Relaxed structures from a DFT study of La on Hf's site near the interface of amorphous HfO2 on amorphous InGaZn4O7

They can include metastable forms and reference structures, such as a clean host or a free molecule. Learned potentials proposed many of the starting structures, and made any amorphous part.

A periodic cell (Ga11Hf39In11LaO157Zn44, charge +1), relaxed in r2SCAN:
263
Lattice="11 0 0 0 11 0 0 0 26.5684" pbc="T T T"
O 4.375 8.619 0.167
O 10.956 7.116 0.553
O 2.946 6.477 0.678
In 1.476 2.495 0.864
O 6.769 8.963 0.917
O 9.72 9.492 0.855
Zn 7.343 7.104 1.119
Zn 0.171 10.767 1.06
O 6.18 5.545 1.326
Zn 5.909 1.787 1.447
O 1.304 4.46 1.487
Zn 2.856 8.354 1.492
O 1.854 9.945 1.546
O 5.172 10.975 1.541
In 7.995 10.498 1.59
O 10.867 1.554 2.025
Zn 4.429 6.001 1.977
Zn 3.329 0.042 2.172
Zn 10.175 7.92 2.176
O 7.806 1.427 2.32
O 2.637 1.843 2.486
Zn 5.543 9.126 2.518
O 5.414 3.237 2.595
O 8.917 4.113 2.659
Zn 6.943 4.358 2.692
Ga 9.309 2.348 2.77
O 8.435 7.244 2.779
O 4.253 7.781 2.888
Zn 1.482 5.155 3.233
O 3.461 5.398 3.615
O 0.124 6.49 3.642
O 7.062 9.938 3.579
Zn 0.995 1.821 3.722
In 3.747 3.197 3.746
O 10.271 9.156 3.898
O 4.013 10.551 4.015
In 9.067 5.692 4.11
Zn 5.809 0.228 4.369
O 1.732 3.502 4.449
Zn 8.22 8.664 4.443
O 9.969 1.86 4.509
O 7.121 4.856 4.621
Ga 3.635 7.022 4.605
O 2.204 8.327 4.569
Zn 10.152 10.923 4.699
Ga 0.415 7.937 4.754
O 5.046 2.033 5.028
O 1.28 0.27 5.086
Ga 2.75 10.006 5.161
Zn 6.383 3.336 5.449
O 8.297 7.176 5.661
O 5.066 7.346 5.714
Zn 1.064 4.66 5.923
O 10.071 4.936 5.853
Zn 9.576 3.046 6.095
Zn 6.552 6.117 6.082
O 8.914 10.376 6.092
O 2.394 6.069 6.26
O 6.033 10.823 6.375
Ga 1.196 1.318 6.639
O 0.106 7.907 6.562
O 7.785 2.397 6.729
Zn 5.394 8.966 6.706
Zn 4.696 1.275 6.763
Ga 7.71 0.482 6.924
O 0.467 2.959 6.921
O 5.367 4.467 6.858
O 3.317 9.458 6.871
In 9.492 6.538 7.309
Zn 10.216 9.538 7.333
O 2.873 1.101 7.383
Zn 3.733 5.269 7.445
Zn 2.017 7.642 7.523
O 0.127 0.258 7.711
O 7.652 5.49 7.941
O 6.377 8.312 8.311
In 6.611 3.615 8.387
Ga 2.692 10.428 8.448
O 5.26 1.984 8.503
O 7.735 0.249 8.745
Zn 0.641 3.834 8.711
O 10.669 5.508 8.735
O 9.412 8.363 8.719
O 3.52 6.865 8.83
O 1.491 9.049 8.823
O 2.61 4.105 8.851
Zn 3.343 2.328 9.186
Ga 0.267 0.877 9.448
Zn 4.659 8.337 9.388
Zn 5.809 0.515 9.616
In 6.761 6.412 9.568
O 4.249 10.237 9.553
O 2.076 0.746 9.811
O 10.658 2.541 9.803
In 7.718 9.312 9.758
O 5.367 4.854 9.984
In 10.935 8.886 10.257
Zn 8.334 1.375 10.39
O 7.403 3.108 10.395
In 3.319 5.447 10.398
O 10.142 10.837 10.414
Ga 10.274 5.838 10.473
O 6.092 7.955 10.808
O 8.423 6.066 10.889
O 4.082 2.098 11.037
O 0.524 7.06 11.036
O 6.983 10.986 11.121
Zn 5.61 3.336 11.334
O 8.918 8.809 11.468
In 3.38 10.998 11.485
Zn 8.409 4.231 11.692
O 10.421 4.493 11.75
Zn 10.808 2.574 11.763
O 1.677 9.689 11.788
O 2.279 4.577 12.033
Zn 2.095 7.836 12.021
O 3.751 6.828 12.081
Zn 9.23 10.599 12.19
O 9.1 1.611 12.325
Zn 2.77 2.649 12.435
Zn 8.238 7.341 12.518
Ga 5.187 7.949 12.47
O 4.731 9.719 12.489
O 1.089 1.594 12.813
Zn 6.305 10.845 12.954
O 5.222 4.021 13.114
Zn 0.637 5.393 13.072
Zn 0.979 10.668 13.32
O 3.85 0.937 13.466
Zn 3.543 5.1 13.529
O 6.468 7.048 13.464
O 8.201 4.128 13.633
O 1.351 7.229 13.708
O 10.156 10.005 13.82
O 6.6 1.627 13.86
Ga 8.323 2.291 13.905
O 9.483 6.713 13.88
Zn 6.463 5.06 14.14
Zn 10.679 8.144 14.284
O 7.142 9.622 14.287
O 3.034 3.254 14.352
Hf 4.845 2.342 14.712
O 0.004 4.378 14.654
Zn 4.03 10.381 14.664
O 4.438 8.425 14.769
O 1.983 10.076 14.938
La 1.056 2.391 15.131
O 9.449 1.551 15.22
Hf 9.335 5.281 15.318
O 3.161 5.91 15.301
Hf 2.558 7.79 15.281
Hf 8.727 10.372 15.351
Hf 6.505 7.92 15.501
O 7.321 6.003 15.68
O 5.349 3.967 15.917
O 4.757 0.788 16.074
O 0.623 8.019 16.125
O 8.456 8.437 16.13
O 8.285 3.793 16.279
O 7.533 0.529 16.518
O 10.273 10.092 16.578
Hf 1.265 10.097 16.919
O 1.767 3.789 17.006
Hf 3.64 4.942 17.049
O 5.269 6.574 16.973
O 5.891 9.123 17.042
O 3.01 2.966 17.126
O 9.824 6.075 17.129
O 2.884 8.788 17.124
O 1.371 1.035 17.233
Hf 8.695 2.07 17.284
Hf 6.71 4.77 17.41
Hf 10.037 8.044 17.464
Hf 5.826 0.115 17.675
O 10.304 3.6 18.121
Hf 4.453 7.977 18.195
O 10.059 1.111 18.425
O 7.244 2.923 18.359
O 3.011 6.311 18.42
O 4.987 4.379 18.522
Hf 0.837 2.46 18.607
O 0.355 9.363 18.644
O 7.71 5.935 18.777
O 8.748 8.705 18.931
O 4.625 9.96 18.922
O 7.449 0.349 19.005
O 5.064 1.544 19.204
Hf 9.578 5.208 19.269
O 0.223 6.828 19.352
O 2.21 3.815 19.505
Hf 9.281 10.649 19.639
O 5.599 7.487 19.83
Hf 4.165 3.297 20.041
Hf 1.801 5.704 20.182
Hf 7.629 7.723 20.319
Hf 7.162 2.039 20.358
O 8.628 3.668 20.389
Hf 1.038 8.819 20.443
O 2.314 10.437 20.437
O 0.545 1.986 20.543
Hf 4.326 0.013 20.57
O 2.677 7.638 20.732
O 10.891 4.701 20.821
O 8.903 1.134 20.928
O 8.94 6.442 20.997
O 5.844 3.434 21.146
O 10.819 10.367 21.074
O 3.312 1.71 21.169
O 3.614 5.123 21.234
O 8.289 9.54 21.293
O 6.124 0.551 21.443
Hf 9.941 2.764 21.634
Hf 4.657 7.345 21.685
Hf 1.562 0.768 21.864
O 4.655 9.466 21.871
O 10.928 7.997 22.083
O 6.658 8.01 22.178
O 1.386 5.935 22.352
Hf 10.176 5.921 22.548
O 7.847 2.573 22.683
O 5.765 5.896 22.665
Hf 6.52 10.061 22.742
O 1.662 9.736 22.937
Hf 9.839 9.88 22.873
O 10.824 1.161 22.983
O 1.713 3.244 22.954
Hf 6.512 4.077 23.014
Hf 2.936 4.677 23.163
O 10.279 3.949 23.261
O 3.573 7.283 23.389
O 8.262 5.491 23.49
Hf 1.543 7.731 23.451
O 8.237 10.889 23.576
O 4.603 3.495 23.664
O 2.384 0.997 23.781
O 8.822 8.265 23.786
Hf 7.082 7.091 24.113
O 5.699 0.599 24.243
Hf 0.515 2.487 24.517
O 10.96 6.732 24.483
O 6.02 8.898 24.525
Hf 7.736 1.506 24.692
O 10.793 9.663 24.709
Hf 4.051 1.89 24.881
O 2.456 5.667 24.882
O 7.161 3.571 25.003
Zn 9.111 4.147 24.956
Hf 1.839 10.445 24.982
O 9.523 2.089 25.138
O 5.587 6.117 25.274
O 2.152 8.432 25.267
Hf 3.898 7.166 25.499
O 2.374 2.918 25.594
Hf 9.848 8.1 25.654
O 3.641 0.032 25.793
O 10.958 4.11 25.774
O 8.186 7.009 25.919
O 0.814 0.868 26.05
Hf 5.537 10.181 26.097
O 7.269 0.388 26.334
Zn 5.89 4.4 26.294
O 5.095 2.6 26.406
Hf 1.093 5.631 26.43

A periodic cell (Ga11Hf39In11LaO157Zn44, charge +1), relaxed in r2SCAN:
263
Lattice="11 0 0 0 11 0 0 0 26.5684" pbc="T T T"
O 4.381 8.621 0.175
O 10.955 7.115 0.56
O 2.949 6.478 0.689
In 1.472 2.5 0.858
O 6.778 8.962 0.917
O 9.722 9.493 0.861
Zn 7.345 7.102 1.12
Zn 0.171 10.769 1.06
O 6.184 5.543 1.327
Zn 5.912 1.787 1.44
O 1.304 4.461 1.495
Zn 2.859 8.355 1.497
O 1.859 9.949 1.535
O 5.176 10.975 1.538
In 7.998 10.5 1.591
O 10.865 1.556 2.026
Zn 4.435 5.999 1.981
Zn 3.332 0.047 2.166
Zn 10.175 7.924 2.178
O 7.804 1.429 2.322
O 2.636 1.846 2.48
Zn 5.546 9.126 2.512
O 5.41 3.238 2.585
O 8.917 4.113 2.66
Zn 6.943 4.354 2.691
Ga 9.309 2.348 2.772
O 8.435 7.246 2.782
O 4.258 7.781 2.891
Zn 1.484 5.159 3.238
O 3.463 5.399 3.619
O 0.125 6.49 3.647
O 7.062 9.94 3.578
Zn 0.995 1.823 3.716
In 3.746 3.197 3.74
O 10.27 9.158 3.901
O 4.011 10.557 4.013
In 9.067 5.692 4.108
Zn 5.808 0.232 4.362
Zn 8.22 8.664 4.438
O 9.968 1.862 4.51
O 1.733 3.501 4.451
O 7.119 4.86 4.618
Ga 3.635 7.025 4.604
O 2.203 8.329 4.563
Zn 10.152 10.925 4.7
Ga 0.416 7.94 4.755
O 5.047 2.039 5.024
O 1.28 0.273 5.079
Ga 2.748 10.009 5.156
Zn 6.382 3.342 5.449
O 8.294 7.179 5.661
O 5.063 7.35 5.717
Zn 1.063 4.662 5.92
O 10.07 4.938 5.852
Zn 9.575 3.049 6.094
Zn 6.551 6.122 6.078
O 8.915 10.381 6.095
O 2.391 6.071 6.262
O 6.029 10.829 6.371
Ga 1.199 1.325 6.629
O 0.108 7.914 6.563
O 7.783 2.402 6.727
Zn 5.392 8.973 6.699
Zn 4.692 1.281 6.757
Ga 7.707 0.487 6.919
O 0.466 2.962 6.92
O 5.371 4.477 6.861
O 3.306 9.459 6.87
In 9.493 6.545 7.303
Zn 10.212 9.54 7.337
O 2.872 1.106 7.38
Zn 3.734 5.276 7.447
Zn 2.011 7.639 7.529
O 0.146 0.25 7.704
O 7.662 5.488 7.943
O 6.378 8.317 8.301
In 6.614 3.617 8.386
Ga 2.681 10.429 8.443
O 5.254 1.992 8.499
O 7.729 0.255 8.738
Zn 0.651 3.85 8.704
O 10.691 5.534 8.725
O 9.416 8.365 8.726
O 3.521 6.863 8.831
O 1.495 9.04 8.844
O 2.616 4.112 8.855
Zn 3.339 2.331 9.187
Ga 0.267 0.886 9.436
Zn 4.656 8.339 9.372
O 4.241 10.236 9.546
Zn 5.796 0.517 9.603
In 6.759 6.419 9.557
O 2.075 0.75 9.808
O 10.671 2.555 9.787
In 7.718 9.322 9.752
O 5.37 4.86 9.994
In 10.936 8.898 10.273
Zn 8.315 1.366 10.398
O 7.401 3.109 10.392
In 3.322 5.447 10.408
O 10.134 10.854 10.399
Ga 10.262 5.857 10.454
O 6.092 7.963 10.793
O 8.42 6.084 10.884
O 4.076 2.102 11.039
O 0.506 7.062 11.081
O 6.957 10.988 11.108
Zn 5.606 3.331 11.331
O 8.921 8.841 11.462
In 3.376 10.992 11.478
Zn 10.81 2.579 11.739
Zn 8.418 4.236 11.67
O 10.422 4.502 11.723
O 1.65 9.721 11.806
Zn 2.106 7.883 12.038
O 2.285 4.572 12.051
O 3.734 6.837 12.07
Zn 9.276 10.619 12.198
O 9.101 1.623 12.317
Zn 2.767 2.628 12.448
Ga 5.178 7.943 12.445
Zn 8.229 7.385 12.507
O 4.714 9.704 12.489
O 1.074 1.622 12.833
Zn 6.303 10.822 12.942
Zn 0.635 5.483 12.99
O 5.215 4.013 13.123
O 6.461 7.057 13.438
Zn 1.011 10.707 13.386
O 3.847 0.911 13.452
O 8.206 4.136 13.612
Zn 3.527 5.07 13.565
O 1.355 7.258 13.718
O 6.603 1.619 13.833
O 10.166 10.027 13.835
Ga 8.314 2.298 13.899
O 9.422 6.79 13.909
Zn 6.473 5.098 14.039
Zn 10.69 8.164 14.301
O 7.136 9.62 14.28
O 3.037 3.217 14.376
O 10.983 4.586 14.625
Hf 4.851 2.305 14.693
Zn 4.013 10.363 14.673
O 4.437 8.395 14.78
O 2.007 9.976 14.944
La 0.936 2.633 15.087
O 9.441 1.577 15.218
Hf 9.262 5.339 15.326
O 3.14 5.871 15.331
Hf 2.561 7.765 15.307
Hf 8.713 10.369 15.35
Hf 6.466 7.912 15.506
O 7.244 5.967 15.645
O 5.213 3.874 15.99
O 4.739 0.78 16.081
O 8.426 8.429 16.132
O 0.627 8.01 16.168
O 8.251 3.793 16.275
O 7.523 0.542 16.495
O 10.265 10.069 16.572
O 1.457 1.097 16.821
Hf 1.268 10.032 16.948
O 1.976 3.576 17.043
O 5.301 6.581 17.002
O 5.875 9.136 17.027
Hf 3.501 4.829 17.067
O 9.782 6.082 17.144
O 2.88 8.75 17.155
Hf 8.7 2.074 17.297
Hf 6.635 4.743 17.404
Hf 9.993 8.05 17.461
Hf 5.83 0.117 17.678
O 2.024 0.676 18.135
O 10.293 3.587 18.108
Hf 4.462 7.942 18.21
O 10.154 1.082 18.344
O 7.234 2.926 18.365
O 2.993 6.272 18.404
O 4.884 4.279 18.501
Hf 0.893 2.485 18.577
O 0.287 9.356 18.67
O 7.674 5.88 18.774
O 8.713 8.709 18.921
O 4.68 9.928 18.946
O 7.515 0.378 18.96
O 5.085 1.524 19.231
Hf 9.55 5.181 19.263
O 0.251 6.831 19.383
O 2.238 3.789 19.527
Hf 9.342 10.646 19.607
O 5.606 7.456 19.846
Hf 4.18 3.273 20.119
Hf 1.813 5.692 20.185
Hf 7.632 7.724 20.329
Hf 7.183 2.021 20.356
O 8.638 3.656 20.389
Hf 1.037 8.779 20.441
O 0.577 1.996 20.536
O 2.342 10.377 20.481
Hf 4.338 10.982 20.577
O 2.7 7.615 20.715
O 10.896 4.69 20.812
O 8.947 1.133 20.886
O 8.948 6.435 20.983
O 5.885 3.44 21.15
O 10.848 10.358 21.076
O 3.332 1.678 21.203
O 3.633 5.114 21.25
O 8.322 9.533 21.287
O 6.154 0.524 21.431
Hf 9.978 2.758 21.62
Hf 4.668 7.34 21.698
Hf 1.567 0.742 21.851
O 4.671 9.452 21.893
O 10.935 7.991 22.091
O 6.676 8.005 22.183
O 1.394 5.934 22.355
Hf 10.188 5.91 22.538
O 7.86 2.552 22.682
O 5.776 5.893 22.683
Hf 6.54 10.055 22.75
Hf 9.852 9.873 22.869
O 10.831 1.162 22.969
O 1.737 3.263 22.966
Hf 6.544 4.075 23.02
O 1.665 9.723 22.967
Hf 2.958 4.69 23.182
O 10.295 3.943 23.256
O 3.573 7.269 23.398
O 8.275 5.487 23.483
Hf 1.544 7.722 23.472
O 8.255 10.886 23.575
O 4.624 3.49 23.659
O 2.362 1 23.788
O 8.825 8.264 23.792
Hf 7.091 7.084 24.121
O 5.714 0.587 24.235
Hf 0.539 2.478 24.506
O 10.959 6.724 24.491
O 6.027 8.886 24.532
Hf 7.754 1.503 24.688
O 10.793 9.662 24.72
Hf 4.058 1.885 24.87
O 2.459 5.671 24.897
O 7.184 3.571 25.006
Zn 9.136 4.136 24.957
Hf 1.843 10.438 24.995
O 9.542 2.082 25.132
O 5.59 6.113 25.283
O 2.153 8.423 25.286
Hf 3.905 7.166 25.511
O 2.394 2.912 25.597
Hf 9.85 8.098 25.657
O 3.653 0.027 25.781
O 10.98 4.098 25.777
O 8.191 6.999 25.923
O 0.82 0.87 26.056
Hf 5.547 10.18 26.093
O 7.279 0.385 26.332
Zn 5.899 4.395 26.293
O 5.111 2.592 26.391
Hf 1.095 5.634 26.439

A periodic cell (Ga11Hf39In11LaO157Zn44, charge +1), relaxed in r2SCAN:
263
Lattice="11 0 0 0 11 0 0 0 26.5684" pbc="T T T"
O 4.367 8.634 0.202
O 10.962 7.13 0.543
O 2.94 6.503 0.704
O 9.73 9.501 0.805
In 1.465 2.484 0.874
O 6.782 8.966 0.906
Zn 7.359 7.105 1.112
Zn 0.196 10.751 1.069
O 6.19 5.552 1.326
Zn 5.922 1.789 1.436
O 1.303 4.454 1.5
Zn 2.863 8.358 1.544
O 5.173 10.982 1.537
O 1.855 9.941 1.617
In 8.01 10.503 1.572
O 10.871 1.547 2.026
Zn 4.444 6.015 1.986
Zn 3.34 0.049 2.194
Zn 10.186 7.931 2.163
O 7.819 1.43 2.307
O 2.643 1.849 2.49
Zn 5.562 9.125 2.515
O 5.419 3.243 2.573
O 8.925 4.117 2.659
Zn 6.95 4.361 2.692
Ga 9.317 2.352 2.772
O 8.45 7.255 2.769
O 4.279 7.784 2.912
Zn 1.496 5.163 3.24
O 3.474 5.401 3.617
O 0.137 6.501 3.635
O 7.078 9.95 3.566
Zn 1.004 1.829 3.726
In 3.761 3.204 3.742
O 10.28 9.169 3.881
O 4.03 10.565 4.027
In 9.079 5.703 4.104
Zn 5.828 0.239 4.365
Zn 8.236 8.681 4.44
O 9.98 1.872 4.509
O 1.746 3.509 4.453
O 7.13 4.871 4.615
Ga 3.64 7.019 4.627
O 2.216 8.337 4.56
Ga 0.427 7.952 4.744
Zn 10.168 10.932 4.702
O 5.066 2.05 5.021
O 1.289 0.278 5.084
Ga 2.759 10.014 5.161
Zn 6.4 3.353 5.456
O 8.313 7.189 5.653
O 5.078 7.354 5.726
O 10.087 4.952 5.848
Zn 1.081 4.676 5.92
Zn 9.591 3.063 6.097
Zn 6.568 6.132 6.083
O 8.927 10.383 6.089
O 2.417 6.086 6.25
O 6.046 10.84 6.368
Ga 1.212 1.338 6.632
O 0.124 7.927 6.553
O 7.8 2.412 6.724
Zn 5.407 8.983 6.698
Zn 4.709 1.294 6.758
Ga 7.725 0.496 6.919
O 0.484 2.98 6.919
O 5.382 4.482 6.86
O 3.319 9.462 6.872
In 9.508 6.561 7.303
Zn 10.237 9.555 7.341
O 2.887 1.113 7.373
Zn 3.751 5.292 7.457
Zn 2.028 7.663 7.525
O 0.137 0.282 7.7
O 7.672 5.503 7.935
O 6.394 8.332 8.297
In 6.621 3.63 8.39
Ga 2.698 10.445 8.445
O 5.264 2.003 8.502
O 7.739 0.271 8.737
Zn 0.663 3.865 8.706
O 10.699 5.544 8.729
O 9.43 8.378 8.721
O 3.525 6.882 8.827
O 1.491 9.071 8.828
O 2.629 4.128 8.858
Zn 3.353 2.347 9.194
Ga 0.275 0.905 9.437
Zn 4.672 8.354 9.369
O 4.249 10.25 9.549
Zn 5.803 0.529 9.613
In 6.78 6.431 9.558
In 7.734 9.338 9.748
O 2.085 0.767 9.803
O 10.686 2.574 9.794
O 5.378 4.88 9.986
In 10.95 8.914 10.278
Zn 8.326 1.387 10.394
O 7.412 3.131 10.393
In 3.325 5.468 10.412
O 10.14 10.867 10.39
Ga 10.287 5.87 10.464
O 6.11 7.976 10.785
O 8.439 6.098 10.886
O 4.088 2.118 11.047
O 6.973 0.006 11.11
O 0.533 7.081 11.067
Zn 5.615 3.357 11.334
In 3.368 0.014 11.489
O 8.934 8.853 11.46
Zn 10.841 2.597 11.748
Zn 8.439 4.253 11.674
O 10.442 4.52 11.738
O 1.652 9.735 11.82
O 2.295 4.597 12.061
O 3.744 6.853 12.065
Zn 2.114 7.896 12.054
Zn 9.284 10.64 12.187
O 9.119 1.649 12.306
Ga 5.185 7.963 12.428
Zn 2.781 2.661 12.455
Zn 8.242 7.4 12.51
O 4.713 9.716 12.469
O 1.108 1.618 12.816
Zn 6.288 10.841 12.938
Zn 0.646 5.484 13.036
O 5.23 4.045 13.121
O 6.461 7.085 13.434
Zn 1.027 10.712 13.419
O 3.869 0.919 13.468
O 8.221 4.161 13.62
Zn 3.536 5.111 13.579
O 1.354 7.285 13.728
O 6.618 1.639 13.83
O 10.167 10.051 13.824
Ga 8.326 2.322 13.88
O 9.43 6.806 13.916
Zn 6.489 5.122 14.041
Zn 10.691 8.192 14.303
O 7.12 9.652 14.278
O 3.072 3.249 14.375
Hf 4.87 2.324 14.692
O 10.989 4.582 14.66
Zn 4 10.393 14.715
O 4.417 8.433 14.804
O 1.999 10.025 15.011
La 0.986 2.589 15.111
O 9.424 1.597 15.211
Hf 9.287 5.357 15.339
O 3.128 5.924 15.338
Hf 2.518 7.829 15.35
Hf 8.715 10.409 15.33
Hf 6.443 7.931 15.49
O 7.246 5.991 15.649
O 5.231 3.895 15.988
O 4.742 0.814 16.099
O 8.4 8.461 16.104
O 0.596 8.022 16.173
O 8.273 3.834 16.301
O 7.538 0.552 16.523
O 10.247 10.102 16.562
O 1.268 1.141 16.892
Hf 3.508 4.842 17.04
O 5.295 6.589 17.013
O 5.86 9.147 17.019
O 2.024 3.569 17.065
Hf 1.259 10.172 17.066
O 9.783 6.101 17.183
O 2.85 8.781 17.214
Hf 8.731 2.097 17.281
Hf 6.635 4.752 17.398
Hf 9.942 8.103 17.403
Hf 5.847 0.109 17.669
O 10.358 3.553 18.115
Hf 4.446 7.957 18.207
O 7.238 2.902 18.346
O 10.088 1.073 18.408
O 2.975 6.249 18.419
Hf 0.928 2.353 18.542
O 4.882 4.277 18.505
O 0.162 9.354 18.675
O 7.664 5.857 18.797
O 2.092 0.219 18.899
O 8.648 8.675 18.91
O 7.468 0.334 19.007
O 4.728 9.916 18.973
O 5.098 1.539 19.241
Hf 9.554 5.148 19.243
O 0.277 6.849 19.472
O 2.241 3.726 19.555
Hf 9.301 10.613 19.61
O 5.581 7.429 19.846
Hf 4.18 3.267 20.102
Hf 1.848 5.636 20.176
O 2.255 10.425 20.16
Hf 7.187 2.017 20.341
Hf 7.607 7.679 20.318
O 8.636 3.625 20.361
Hf 0.915 8.627 20.399
Hf 4.387 0.019 20.561
O 0.55 1.976 20.555
O 2.674 7.658 20.697
O 10.892 4.676 20.805
O 8.924 1.095 20.927
O 8.946 6.407 20.973
O 10.849 10.326 21.065
O 3.297 1.624 21.198
O 5.88 3.428 21.154
O 3.638 5.142 21.232
O 8.312 9.497 21.29
O 6.146 0.528 21.446
Hf 9.965 2.737 21.607
Hf 4.644 7.354 21.688
Hf 1.519 0.722 21.848
O 4.62 9.476 21.88
O 10.871 7.987 22.098
O 6.635 8.017 22.183
O 1.388 5.961 22.345
Hf 10.197 5.88 22.515
O 7.856 2.561 22.689
O 5.756 5.896 22.68
O 1.771 9.739 22.795
Hf 9.782 9.877 22.823
Hf 6.493 10.055 22.78
O 10.837 1.164 22.974
O 1.762 3.327 23.014
Hf 6.541 4.082 23.012
O 10.29 3.926 23.247
Hf 2.991 4.753 23.195
O 3.537 7.225 23.38
Hf 1.516 7.767 23.439
O 8.269 5.497 23.472
O 8.218 10.899 23.57
O 4.624 3.505 23.665
O 2.342 1.028 23.763
O 8.765 8.311 23.818
Hf 7.072 7.081 24.12
O 5.689 0.582 24.237
Hf 0.544 2.503 24.503
O 10.955 6.727 24.471
O 5.966 8.874 24.537
O 10.876 9.584 24.592
Hf 7.748 1.523 24.691
Hf 4.051 1.906 24.872
O 2.475 5.658 24.939
Hf 1.851 10.469 24.945
O 7.182 3.588 25.006
Zn 9.131 4.151 24.952
O 9.539 2.083 25.128
O 2.193 8.463 25.229
O 5.576 6.125 25.286
Hf 3.891 7.19 25.516
O 2.382 2.889 25.627
Hf 9.848 8.097 25.63
O 3.632 0.039 25.774
O 10.972 4.107 25.773
O 8.203 6.977 25.912
O 0.813 0.834 26.041
Hf 5.528 10.187 26.106
O 7.264 0.393 26.326
Zn 5.899 4.408 26.296
O 5.118 2.596 26.382
Hf 1.095 5.63 26.454
